Simulation summary

r²SCAN+U predicts that NiMg₃O₄ (space group Pm3̄m, no. 221) has a maximum integrated spin magnetization within an atomic sphere of 1.65 Bohr magnetons.
HSE06 hybrid DFT predicts that Bi₃CaO₇ (space group Pnma, no. 62) has a calculated bandgap energy of 0.0 eV.
r²SCAN+rVV10 predicts that HgAgTeI (space group R3m, no. 160) has a magnitude of C_Q(I) of 83.9 MHz and a highest NQR transition frequency for I of 25.2 MHz.
r2SCAN meta-GGA gives Sr2YPd4Sn3 (space group P-4m2) an unscreened plasma frequency of 3.37 eV, a Fermi-surface rms average of v_F of 4.87 ×10⁵ m/s, a product of electrical resistivity ρ and carrier mean free path λ of 21.8 ×10⁻¹⁶ Ω m², a ħω_p,min of 2.04 eV, an ω_p,max of 3.87 eV and a resistivity × MFP along the best axis of 16.5 ×10⁻¹⁶ Ω m².
r²SCAN+rVV10 gives Rb2CuMgCl5 (space group Cmc21) a d_NN(Cu–Cl) of 2.21 Å, a d_NN(Mg–Cl) of 2.42 Å and a d_NN(Rb–Cl) of 3.15 Å.
r²SCAN+U gives Na3Fe(CO3)(PO4) (space group P21/m) a per-atom electron population of the occupied O(2p) states of 5.0 and an O 2p-band center vs. VBM (occupied states) of -4.40 eV.
r2SCAN meta-GGA predicts that CuNiSb₄ (space group P2₁/c, no. 14) has an average atomic basin volume of nickel from Bader analysis of 14.1 Å^3, an average atomic basin volume of copper from Bader analysis of 14.8 Å^3 and an average atomic basin volume of antimony from Bader analysis of 24.9 Å^3.
r²SCAN+rVV10 predicts that Ba₆P₂BrCl₃ (space group C2/m, no. 12) has a ΔH_f of -2.0 eV per atom.